With SevenNet-0 (machine-learned potential), we obtain for a neutral Mo vacancy in WMoS3Se (space group Cm) (36-atom cell, from the pure elements) (remark: doubtful: it includes the strain energy of another functional's geometry) a defect formation energy of 3.9 eV.
With DFT-r2SCAN, we obtain for a neutral interstitial Li atom in scandium chromium aluminum oxide ScCr2AlO6 (space group R3) (40-atom cell, from the pure elements) a defect formation energy of 0.4 eV.
With PET-OMat-S (machine-learned potential), we obtain for neutral interstitial Sb in In3AsSb2 (space group Cm) (24-atom cell, from the pure elements) a defect formation energy of 1.2 eV.
With DFT-HSE06, we obtain for neutral interstitial P in La3PSe2 (space group C2/m) (36-atom cell, from the pure elements) (remark: doubtful: it includes the strain energy of another functional's geometry) a defect formation energy of 1.6 eV.